First-principles data

Formula; Symmetry; Case; Method; Remark; Result
hexagonal close-packed Zn; -; -1% uniaxial strain parallel to [0001]; PET-OMat-S (machine-learned potential); -; "energy relative to the unstrained structure 0.074 meV/atom; tension-positive uniaxial stress -0.131 GPa"
VFeC; P3m1; +1.6% uniaxial strain along [0001]; MACE-MPA-0 (machine-learned potential); -; "energy relative to the unstrained structure 1.442 meV/atom; tension-positive uniaxial stress 3.054 GPa"
In3Ga2AlP6; P3m1; -2.4% biaxial strain in the (0001) plane; PET-MAD-S 1.6+D3(BJ) (machine-learned potential); -; "energy relative to the unstrained structure 13.54 meV/atom; average in-plane stress (tensile positive) -4.097 GPa"
K4SnS4; P-43m; -1.5% biaxial strain in the (001) plane; PET-MAD-S 1.6 (machine-learned potential); -; "energy relative to the unstrained structure 1.904 meV/atom; average in-plane stress (tensile positive) -0.693 GPa"
NiCoFe; No. 44; +3% uniaxial strain parallel to [010]; PET-OMat-S (machine-learned potential); -; "energy relative to the unstrained structure -4.036 meV/atom; tension-positive uniaxial stress 1.539 GPa"
Bi2Te2Se; -; sheet, +1% biaxial strain in its plane; r2SCAN+D3(BJ); -; "energy relative to the unstrained structure 1.519 meV/atom; average in-plane stress (tensile positive) 0.799 N/m"
Ruddlesden-Popper MoSr2O4; -; -3% equibiaxial strain in (001); PET-OMAD-S (machine-learned potential); -; "energy relative to the unstrained structure 27.26 meV/atom; average in-plane stress (tensile positive) -11.52 GPa"
RbAgCuBr4; P42/mmc; -1% biaxial strain in the (100) plane; PBEsol; -; "energy relative to the unstrained structure 0.600 meV/atom; average in-plane stress (tensile positive) -0.268 GPa"
ordered Cd0.5Hg0.5Se; No. 115; -0.5% equibiaxial strain in (001); PBEsol; -; "energy relative to the unstrained structure 0.199 meV/atom; average in-plane stress (tensile positive) -0.200 GPa"
ordered Cs0.5K0.5Br0.5I0.5; No. 99; under biaxial strain of +2% in the (100) plane, other dimensions fixed; PET-OMAD-S (machine-learned potential); -; "energy relative to the unstrained structure 2.024 meV/atom; average in-plane stress (tensile positive) 0.344 GPa"
CdHgTe2; Pmc21; +1.2% uniaxial strain along [100]; r2SCAN; -; "energy relative to the unstrained structure 0.543 meV/atom; tension-positive uniaxial stress 0.448 GPa"
ordered Al0.5Ga0.5VSe4; No. 5; -1.5% equibiaxial strain in (001); CHGNet 0.3.0 (machine-learned potential); doubtful: it relaxed to a cell whose proportions differ from the given one's by over 8%; "energy relative to the unstrained structure 0.598 meV/atom; average in-plane stress (tensile positive) -0.253 GPa"
Ti2ZrSr3O9; No. 123; +0.8% equibiaxial strain in (001); MACE-MPA-0 (machine-learned potential); -; "energy relative to the unstrained structure 1.783 meV/atom; average in-plane stress (tensile positive) 2.671 GPa"
Fe3Co2Mn; P4/mmm; -2% biaxial strain in the (001) plane; MEAM (force field); -; "energy relative to the unstrained structure 4.520 meV/atom; average in-plane stress (tensile positive) -2.828 GPa"
FeCo; No. 65; +0.75% uniaxial strain parallel to [001]; MEAM (force field); -; "energy relative to the unstrained structure 0.445 meV/atom; tension-positive uniaxial stress 1.681 GPa"
ordered Ge0.75Si0.25; No. 156; under biaxial strain of +1.5% in the (0001) plane, other dimensions fixed; GFN1-xTB (tight binding); -; "energy relative to the unstrained structure 5.552 meV/atom; average in-plane stress (tensile positive) 2.339 GPa"
Pt3TiSe8; No. 12; -2.4% equibiaxial strain in (100); r2SCAN+D3(BJ); -; "energy relative to the unstrained structure 9.902 meV/atom; average in-plane stress (tensile positive) -3.248 GPa"
ordered Hf0.25Zr0.25Ti0.5O2; No. 6; shear strain of +1.5% between the [100] and [010] directions; PBE; -; "energy relative to the unstrained structure 0.257 meV/atom; shearing stress (τ) 0.289 GPa"
tetragonal TiPbO3; -; under biaxial strain of +2.4% in the (001) plane, other dimensions fixed; PET-MAD-S 1.6 (machine-learned potential); -; "energy relative to the unstrained structure 13.40 meV/atom; average in-plane stress (tensile positive) 6.454 GPa"
GeSb2Te4; -; sheet, +3% in-plane biaxial strain; PBE; -; "energy relative to the unstrained structure 12.03 meV/atom; average in-plane stress (tensile positive) 2.823 N/m"
Tl3SbS3; No. 160; +0.75% uniaxial strain parallel to [11-20]; PBEsol; -; "energy relative to the unstrained structure 0.138 meV/atom; tension-positive uniaxial stress 0.216 GPa"
Cs2SnPbCl6; P4/mmm; +1% biaxial strain in the (001) plane; PBEsol; -; "energy relative to the unstrained structure 0.954 meV/atom; average in-plane stress (tensile positive) 0.624 GPa"
Ni3RuGe3Si; No. 6; -1.2% equibiaxial strain in (001); SevenNet-0 (machine-learned potential); doubtful: it relaxed to a cell whose proportions differ from the given one's by over 8%; "energy relative to the unstrained structure 1.505 meV/atom; average in-plane stress (tensile positive) -1.465 GPa"
Heusler SnFe2Ti; No. 225; under biaxial strain of +1% in the (001) plane, other dimensions fixed; PBE; -; "energy relative to the unstrained structure 3.522 meV/atom; average in-plane stress (tensile positive) 4.226 GPa"
ZrHf2N2; No. 166; under biaxial strain of +2.4% in the (10-10) plane, other dimensions fixed; PET-OMAD-S (machine-learned potential); -; "energy relative to the unstrained structure 22.05 meV/atom; average in-plane stress (tensile positive) 10.02 GPa"
ordered InP0.25As0.5Sb0.25; No. 8; -1.5% equibiaxial strain in (001); revPBE+D3(BJ); -; "energy relative to the unstrained structure 3.356 meV/atom; average in-plane stress (tensile positive) -1.291 GPa"
Mn3ZnF8; P-42m; +2.4% uniaxial strain along [001]; SevenNet-0 (machine-learned potential); -; "energy relative to the unstrained structure 1.784 meV/atom; tension-positive uniaxial stress 1.734 GPa"
CuPt-ordered Ga0.5Al0.5As; -; under biaxial strain of +2% in the (0001) plane, other dimensions fixed; PBE; -; "energy relative to the unstrained structure 8.813 meV/atom; average in-plane stress (tensile positive) 2.943 GPa"
Mo2W2Nb; No. 69; -1% equibiaxial strain in (100); PET-MAD-S 1.6 (machine-learned potential); -; "energy relative to the unstrained structure 3.455 meV/atom; average in-plane stress (tensile positive) -3.415 GPa"
In3GaPSb3; Pmm2; +2.25% biaxial strain in the (001) plane, other dimensions held; PBEsol; -; "energy relative to the unstrained structure 10.09 meV/atom; average in-plane stress (tensile positive) 2.227 GPa"
GeZrO4; No. 11; +2% [010] uniaxial strain, lateral dimensions fixed; rigid-ion Morse (force field); doubtful: it relaxed to a cell whose proportions differ from the given one's by over 8%; "energy relative to the unstrained structure 7.015 meV/atom; tension-positive uniaxial stress 9.133 GPa"
ordered SnSi1.5Ge1.5C; No. 160; +1.2% equibiaxial strain in (0001); SevenNet-l3i5 (machine-learned potential); doubtful: it relaxed to a cell whose proportions differ from the given one's by over 8%; "energy relative to the unstrained structure 0.681 meV/atom; average in-plane stress (tensile positive) 0.477 GPa"